With DFT-PBE, we obtain for tetragonal Y₂CsCAs (space group P4mm) (biaxial ε_∥ = -1%, (001) plane) a perpendicular strain ε_⊥ along the (001) normal of 0.613 %.
Calculations on tetragonal IrV (biaxial ε_∥ = +1.5%, (001) plane) with DFT-PBEsol yield a perpendicular strain ε_⊥ along the (001) normal of -1.478 %.
With DFT-PBEsol, we obtain for tetragonal CrN (space group I4/mmm) (biaxial ε_∥ = +0.5%, (001) plane) a perpendicular strain ε_⊥ along the (001) normal of -0.140 %.
With DFT-PBE, we obtain for tetragonal Nb₃Si (space group I4̄) (biaxial ε_∥ = -0.75%, (001) plane) a perpendicular strain ε_⊥ along the (001) normal of 0.672 %.
With DFT (LDA), we obtain for tetragonal Pd₂LaAs₂ (space group I4/mmm) (biaxial ε_∥ = -2%, (001) plane) a perpendicular strain ε_⊥ along the (001) normal of 2.620 %.
Calculations on tetragonal HgCs₂O₂ (space group I4/mmm) (biaxial ε_∥ = -1%, (001) plane) with DFT-PBE yield a perpendicular strain ε_⊥ along the (001) normal of 0.703 %.
Calculations on tetragonal ordered Cu₂Sb₀.₅As₀.₅ (space group P4mm) (biaxial ε_∥ = +1.5%, (001) plane) with DFT-PBE (remark: doubtful) yield a perpendicular strain ε_⊥ along the (001) normal of -1.317 %.
With DFT-PBE, we obtain for tetragonal SnInCu₆ (space group P4/mmm) (biaxial ε_∥ = -0.5%, (001) plane) a perpendicular strain ε_⊥ along the (001) normal of 0.573 %.
Calculations on tetragonal ordered GaP₀.₂As₀.₈ (space group I4̄) (biaxial ε_∥ = +1.5%, (001) plane) with DFT-PBE yield a perpendicular strain ε_⊥ along the (001) normal of -1.271 %.
Calculations on Co2Ni3Si10 (space group I4/mmm) (-3% biaxial strain in the (001) plane) with DFT-PBEsol yield a perpendicular strain ε_⊥ along the (001) normal of 3.669 %.
Calculations on tetragonal ordered Cd₀.₅Zn₀.₅C₂N₂S₂ (space group I4̄) (biaxial ε_∥ = +1.2%, (001) plane) with DFT-PBEsol yield a perpendicular strain ε_⊥ along the (001) normal of -2.314 %.
Calculations on tetragonal ordered Hf₀.₅Zr₀.₂₅Ti₀.₂₅O₂ (space group P4̄2m) (biaxial ε_∥ = -1.5%, (001) plane) with DFT (LDA) yield a perpendicular strain ε_⊥ along the (001) normal of 1.069 %.
With DFT-PBE, we obtain for YSc2InN4 (space group I-4m2) (-1% biaxial strain in the (001) plane) a perpendicular strain ε_⊥ along the (001) normal of 0.728 %.
Calculations on tetragonal BAlN₂ (space group P4̄m2) (biaxial ε_∥ = -1%, (001) plane) with DFT-PBEsol yield a perpendicular strain ε_⊥ along the (001) normal of 0.662 %.
Calculations on stannite ZnCu₂GeSe₄ (space group I4̄2m) (biaxial ε_∥ = +3%, (001) plane) with DFT-PBEsol yield a perpendicular strain ε_⊥ along the (001) normal of -3.830 %.
Calculations on orthorhombic RbK₃SeTe₄ (space group Imm2) (biaxial ε_∥ = -1%, (001) plane) with DFT-PBE yield a perpendicular strain ε_⊥ along the (001) normal of 0.514 %.
Calculations on BiSb3S2Te4 (space group R3m) (-1.2% biaxial strain in the (001) plane) with PBE+D3(BJ) yield a perpendicular strain ε_⊥ along the (001) normal of 1.306 %.
With DFT-PBEsol, we obtain for tetragonal Hf₄CP₄ (space group I4/mmm) (biaxial ε_∥ = -1.2%, (001) plane) a perpendicular strain ε_⊥ along the (001) normal of 1.538 %.
Calculations on Fe2Pt3Ni3 (space group P4mm) (+1% biaxial strain in the (001) plane) with DFT-PBEsol yield a perpendicular strain ε_⊥ along the (001) normal of -1.275 %.
Calculations on tetragonal AlTlH₄ (space group I4/mcm) (biaxial ε_∥ = +4.5%, (001) plane) with DFT-PBE yield a perpendicular strain ε_⊥ along the (001) normal of -3.576 %.
With DFT-PBEsol, we obtain for chalcopyrite CuInSe2 (space group I-42d) (-0.75% biaxial strain in the (001) plane) a perpendicular strain ε_⊥ along the (001) normal of 0.989 %.
Calculations on alpha-NaOH (space group Cmcm) (biaxial ε_∥ = +3%, (001) plane) with DFT (r2SCAN) yield a perpendicular strain ε_⊥ along the (001) normal of -1.006 %.
With DFT-PBE, we obtain for tetragonal Co₉NbTaTi (space group P4mm) (biaxial ε_∥ = +2%, (001) plane) a perpendicular strain ε_⊥ along the (001) normal of -1.932 %.
Calculations on tetragonal InAg₂N₂I (space group I4̄m2) (biaxial ε_∥ = +0.5%, (001) plane) with DFT-PBEsol yield a perpendicular strain ε_⊥ along the (001) normal of -0.497 %.
Calculations on tetragonal BaTiO3 (space group P4mm) (+1% biaxial strain in the (001) plane) with DFT-PBEsol yield a perpendicular strain ε_⊥ along the (001) normal of -1.143 %.
With DFT-PBEsol, we obtain for CoAgCu3 (space group I4mm) (+0.8% biaxial strain in the (001) plane) a perpendicular strain ε_⊥ along the (001) normal of -1.230 %.
With DFT-PBE, we obtain for tetragonal ordered Ba₀.₅Ca₀.₅TiO₃ (space group P4mm) (biaxial ε_∥ = -1%, (001) plane) a perpendicular strain ε_⊥ along the (001) normal of 3.897 %.
Calculations on tetragonal Al₂AgCuSe₄ (space group I4̄) (biaxial ε_∥ = +1%, (001) plane) with DFT-PBEsol yield a perpendicular strain ε_⊥ along the (001) normal of -1.361 %.
With DFT-PBEsol, we obtain for tetragonal ordered SrHf₀.₅Ti₀.₅O₃ (space group I4/m) (biaxial ε_∥ = +3.6%, (001) plane) a perpendicular strain ε_⊥ along the (001) normal of -1.892 %.
Calculations on tetragonal Cr₂ThSi₂ (space group I4/mmm) (biaxial ε_∥ = +1%, (001) plane) with DFT-PBEsol yield a perpendicular strain ε_⊥ along the (001) normal of -0.999 %.
With DFT-PBEsol, we obtain for tetragonal Pt₃Fe (space group P4/mmm) (biaxial ε_∥ = +1.5%, (001) plane) a perpendicular strain ε_⊥ along the (001) normal of -1.816 %.
Calculations on tetragonal InHF₂ (space group P4/mmm) (biaxial ε_∥ = +3%, (001) plane) with DFT-PBE yield a perpendicular strain ε_⊥ along the (001) normal of -0.557 %.